r2SCAN+rVV10 run on Sn4SbTe2S (space group P2/m) finished: lightness (L*) = 87, a* (CIELAB colour) = 0.00, b* (CIELAB color) = 0.00, chroma in the CIE L*a*b* colour space = 0.00
r2SCAN+rVV10 run on Rb2Mg3Br8 (space group C2/m) finished: number of 4p electrons per rubidium atom in filled states = 6.0, occupied Rb 4p band center relative to the valence band maximum = -9.18 eV, number of 4p electrons per bromine atom in filled states = 5.7, occupied Br 4p band center relative to the valence band maximum = -1.31 eV
r2SCAN meta-GGA run on NbPt5Al4 (space group Pmmm) finished: interband ε2 at 0.5 eV = 60, interband ε2 at 0.75 eV = 47, interband ε2 at 1 eV = 33, interband ε2 at 1.25 eV = 26, interband ε2 at 1.5 eV = 17, interband ε2 at 2 eV = 11
r2SCAN+rVV10 run on NH4(HF)3F (space group R3c) finished: electron band mass = 0.59 m0